[RPBE on rescaled r2SCAN geometries] excess oxygen atom in a-W₆₄B₂₀N₁₆, 1 cell, minimum-energy site, neighbor distances d(W) = 1.99, 2.19, 2.21, 2.27 Å, excl. ZPE (remark: not checked against measurements; a most stable site has a host atom moved to another place, and a lower one may have been missed; a learned potential made the glass): lowest site solution energy per atom referenced to gaseous O₂ in its triplet state = -2.11 eV
[PBEsol on rescaled r2SCAN geometries] an extra He atom in amorphous WN, mean over cells, without zero-point energy (remark: not checked against measurements; a learned potential made the glass): solution energy of helium at the most stable site per atom, w.r.t. He gas = 0.72 eV